First-principles data

r2SCAN+rVV10//rev-vdW-DF2 run on reaction Mo(N(CH3)2)4* → Mo(N(CH3)2)3* + N(CH3)2* on Mo(110) precovered with 11.4 O per nm², lateral cell area: 1.75 nm² (remark: the same calculation in rev-vdW-DF2 missed its lab check on clean surfaces' barriers; the layer has a lower arrangement that the search missed; the saddle has no imaginary mode on a rigid slab; the layer rearranges into a higher form than its reference, and a lower one may exist; getting through the layer probably has a higher barrier) finished: E_TS − E(gas-phase reactant) = -2.32 eV
rev-vdW-DF2 run on the reaction Rh(acac)3* → Rh(CH3C(O)CHC(CH2)O)(acac)2* + H* on Rh(111) precovered with 5.1 H per nm², 1.57 nm² cell, acac: acetylacetonate (remark: this method missed its lab check on clean surfaces' barriers; any barrier to entering the layer is left out) finished: E_TS − E(gas-phase reactant) = -1.91 eV
RPBE//rev-vdW-DF2 run on reaction Ru(Me-amd)2(CO)2* → Ru(CH3NC(CH3)NCH2)(Me-amd)(CO)2* + H* on Ru(0001) precovered with 10.1 H per nm², 1.59 nm² cell, Me-amd: N,N'-dimethylacetamidinate (remark: the search may have missed a lower arrangement of the layer; any barrier to entering the layer is left out) finished: E_TS − E(gas-phase reactant) = 1.47 eV
r2SCAN+rVV10//rev-vdW-DF2 run on SiBr2I2_ads → SiBrI2_ads + Br_ads on silicon-terminated tetragonal MoSi2(112) (remark: the same calculation in rev-vdW-DF2 missed its lab check; the barrier may be far too high, as the path may not begin at the reactant's lowest pose; the saddle is mainly another motion than the bond's breaking) finished: E_TS − E(gas-phase reactant) = -0.32 eV
RPBE//rev-vdW-DF2 run on the reaction Ir(cod)(Cp)* → Ir(cyclo[CCH2CH2CHCHCH2CH2CH])(Cp)* + H* on Ir(111), cod: 1,5-cyclooctadiene finished: E_TS − E(gas-phase reactant) = 1.96 eV
RPBE//rev-vdW-DF2 run on scission of CH3CH2CH3* into CH3CH2CH2* and H* on the (011) face of PtSi terminated by Si (axes b < a < c) finished: E_TS − E(gas-phase reactant) = 1.63 eV
optB88-vdW//rev-vdW-DF2 run on the reaction SiH2I2* → SiH2I* + I* on Si-terminated C54-TiSi2(111) (remark: the same calculation in rev-vdW-DF2 missed its lab check; it probably has a faster way to split) finished: E_TS − E(gas-phase reactant) = -0.17 eV